Simulation summary

An In atom (neighbours O at 2.11, 2.12, 2.14, 2.19, 2.23 and 2.52 Å; nearest metal Zn at 3.21 Å; 2.56 Å from the defect) at interstitial H (charge 0; as H on metal; nearest metals Zn at 1.8 Å, Zn at 2.1 Å, In at 2.6 Å, Zn at 2.8 Å and In at 3.1 Å) in a-InGaZnO4 (cooling rate 3 K/ps) was studied in HSE06 on r2SCAN geometries (remark: a learned potential made the glass; the structure isn't a minimum in HSE06; this method's Ga and In couplings were 30 to 70% too small in two measured radicals; the isotropic part lacks core polarization; this form is never the stable one in HSE06), where its isotropic hyperfine constant A_iso of ¹¹⁵In equals -78.7 MHz, its principal hyperfine parameter A_ii of ¹¹⁵In (smallest in magnitude) equals -76.7 MHz, its principal ¹¹⁵In hyperfine coupling constant of intermediate magnitude equals -78.2 MHz and its largest-magnitude principal value of the ¹¹⁵In hyperfine tensor equals -81.3 MHz.
Within HSE06 on r2SCAN geometries, an In atom (neighbours O at 2.10, 2.13, 2.14, 2.24 and 2.58 Å; nearest metal Ga at 3.12 Å; 3.55 Å from the defect) with the most spin in its sphere at an O vacancy holding one H (charge 0; as H on metal; the missing O was bonded to 3 Ga; nearest metals Ga at 1.7 Å, Ga at 1.8 Å, Ga at 2.2 Å, Ga at 3.4 Å and Ga at 3.5 Å) in amorphous In-Ga oxide (In:Ga = 1:5) (remark: not checked against measurements; a learned potential made the glass; it may ionize in a larger cell; this method's Ga and In couplings were 30 to 70% too small in two measured radicals; the isotropic part lacks core polarization; this form is never the stable one in HSE06) is found to have an isotropic hyperfine constant A_iso of ¹¹⁵In of 3681 MHz, a principal hyperfine parameter A_ii of ¹¹⁵In (smallest in magnitude) of 3622 MHz, a principal ¹¹⁵In hyperfine coupling constant of intermediate magnitude of 3623 MHz and a largest-magnitude principal value of the ¹¹⁵In hyperfine tensor of 3797 MHz.